First-principles data

The (010) surface of GeSi4C [Imm2] (5.4 Å film) was studied in DFT-PBEsol, where its density of states within about 0.2 eV of the Fermi level equals 0.447 states/eV per atom.
Within DFT (LDA), a (10-10) slab of MnPdGe (approximately 10 Å thick, with Pt on the outermost Pd sites) is found to have a density of states within about 0.2 eV of the Fermi level of 0.563 states/eV per atom, a spin polarisation near the Fermi level of -34.77 % and a largest spin moment on one atom of 3.413 μB.
Within DFT-PBEsol, Si3C2Ge [Imm2, #44] is found to have a density of states within about 0.2 eV of the Fermi level of 0.136 states/eV per atom.
The (010) surface of Pt2Mo-type VNi2 [Immm] (8.9 Å film) was studied in DFT-PBEsol, where its density of states within about 0.2 eV of the Fermi level equals 1.338 states/eV per atom.
Within DFT (r2SCAN), NiAl (10-10) [R-3m, #166] (5.5 Å thick film) is found to have a density of states within about 0.2 eV of the Fermi level of 0.693 states/eV per atom.
Within PBE+D4, Mg2ZnSi2 (001) [P2/c, #13] (16.7 Å thick film) is found to have a density of states within about 0.2 eV of the Fermi level of 0.218 states/eV per atom.
A 2D slab of NbS2 [P63/mmc, #194] (layer count 3) was studied in LDA (VWN), where its density of states within about 0.2 eV of the Fermi level equals 0.832 states/eV per atom.
Within DFT (r2SCAN), the (11-20) surface of TaVN2 [P-6m2] (8.5 Å film) is found to have a density of states within about 0.2 eV of the Fermi level of 0.154 states/eV per atom, a spin polarisation near the Fermi level of 19.35 % and a largest spin moment on one atom of 1.387 μB.